Simulation summary

| crystal | system | method | remark | vacuum level shift relative to the unmodified surface, referenced to the electrostatic potential deep in the slab [eV] |
|---|---|---|---|---|
| amorphous HfO2 with 6.7 OH per nm², after adsorbing 6.7 HF per nm² | 1.20 nm² cell | rev-vdW-DF2//r²SCAN+rVV10 | a rebuilt layer, which a real surface needn't reach; one patch of a glass that a learned potential made | 0.80 |
| a-SiO2 with surface OH (rearranged structure) after OH → F exchange at 1.4 sites/nm² | surface unit cell of 1.45 nm² | RPBE//r²SCAN+rVV10 | one patch of a glass that a learned potential made | 0.38 |